Formula & System & Theory & Remark & Result \\
\hline
non-crystalline SiO2 with 4.1 surface OH groups per square nanometer & reaction O-H* + HfCp(NMe2)3 → O-Hf(C5H5)(NMe2)2* + HNMe2 (HfCp(NMe2)3 = (cyclopentadienyl)tris(dimethylamido)hafnium) at a full inhibitor layer of butyl(dimethylamino)dimethylsilane (bound by SiMe2(nBu)(NMe2) + H* → SiC6H15* + C2H7N; 2.1 per nm²), lateral cell area 1.45 nm², under 10 Pa of gas & transition-state theory on r2SCAN+rVV10 & not checked against measurements; a spectator ligand has slipped on or left its metal; an unconfirmed saddle; one patch of a glass that a learned potential made; the slab has a lower form; with estimated vibrations & log10 of the reverse rate constant in s⁻¹ at 250 °C 11.9 \\
amorphous HfO2 with 6.7 OH per nm² & reaction Hf(NEtMe)4 → HfC12H32N4(H)* (in which the surface's O-H bond parts, with what it took from the surface in brackets; Hf(NEtMe)4 = tetrakis(ethylmethylamido)hafnium) at a full inhibitor layer of trimethoxy(propyl)silane (bound by Si(nPr)(OMe)3 + H* → SiC5H13O2* + CH4O; 2.5 per nm²), 1.19 nm² cell, gas at 10 Pa & transition-state theory on r2SCAN+rVV10 & not checked against measurements; an unconfirmed saddle; one patch of a glass that a learned potential made; other bonds change too; with estimated vibrations & log10 of the reverse rate constant in s⁻¹ at 250 °C 3.2 \\
amorphous Al2O3 with 7.2 OH per nm² & reaction O-H* + CoCp(CO)2 → O-Co(CO)2* + CpH (CoCp(CO)2 = dicarbonyl(cyclopentadienyl)cobalt), 1.11 nm² cell, gas at 10 Pa & transition-state theory on r2SCAN+rVV10 & this method missed its lab check on sticking probabilities; one patch of a glass that a learned potential made; the slab has a lower form & log10 of the reverse rate constant in s⁻¹ at 250 °C 6.7; decadic logarithm of the reaction probability per incident molecule at 250 °C -10.8 \\
bare W(110) & reaction MoCl5 → MoCl4* + Cl* at a full inhibitor layer of 1-hexyne (bound by BuCCH → C6H9* + ½ H2; 5.4 per nm²), less one molecule per cell,, 1.48 nm² cell, gas at 10 Pa & transition-state theory on r2SCAN+rVV10 & not checked against measurements; an unconfirmed saddle; other bonds change too; the inhibitors move aside, over an unknown barrier; the top may be a constrained point on the way into the layer; with estimated vibrations & log10 of the reverse rate constant in s⁻¹ at 400 °C 11.2 \\
bare Ru(0001) & reaction RuCp2 → C10H9Ru* + H* (by C-H scission; RuCp2 = bis(cyclopentadienyl)ruthenium), 1.01 nm² cell, gas at 10 Pa & transition-state theory on rev-vdW-DF2//r2SCAN+rVV10 & this method missed its lab check on sticking probabilities; a higher saddle may lie on the way & log10 of the reverse rate constant in s⁻¹ at 250 °C 7.9; decadic logarithm of the reaction probability per incident molecule at 250 °C 0.0 \\
clean Pt(111) & reaction MoCp2H2 → MoH2(C5H5)* + C5H5* (MoCp2H2 = bis(cyclopentadienyl)dihydridomolybdenum), lateral cell area 1.07 nm², under 10 Pa of gas & transition-state theory on optB88-vdW//r2SCAN+rVV10 & r2SCAN+rVV10 missed its lab check on sticking probabilities; a higher saddle may lie on the way; its electronic state is in doubt; the path was followed in a higher electronic state & log10 of the reverse rate constant in s⁻¹ at 250 °C 6.5; decadic logarithm of the reaction probability per incident molecule at 250 °C 0.0 \\
bare tetragonal W2N(001), of the β-Mo2N type & reaction H2 → H* + H* (on the surface's metal atoms), 1.46 nm² cell, gas at 10 Pa & transition-state theory on optB88-vdW//r2SCAN+rVV10 & r2SCAN+rVV10 missed its lab check on barriers; its electronic state is in doubt; the slab has a lower form & log10 of the reverse rate constant in s⁻¹ at 250 °C 8.1; decadic logarithm of the reaction probability per incident molecule at 250 °C 0.0 \\
amorphous Ta2O5 with 4.7 OH per nm² & reaction O-H* + Hf(NMe2)4 → O-Hf(NMe2)3* + HNMe2 (Hf(NMe2)4 = tetrakis(dimethylamido)hafnium) at a full inhibitor layer of trimethoxy(propyl)silane (bound by Si(nPr)(OMe)3 + H* → SiC5H13O2* + CH4O; 1.6 per nm²), less one molecule per cell,, 1.27 nm² cell, gas at 10 Pa & transition-state theory on ωB97M-V//r2SCAN+rVV10 & not checked against measurements; a higher saddle may lie on the way; an unconfirmed saddle; one patch of a glass that a learned potential made; the slab has a lower form; with estimated vibrations & log10 of the reverse rate constant in s⁻¹ at 250 °C -2.3; decadic logarithm of the reaction probability per incident molecule at 250 °C -0.7 \\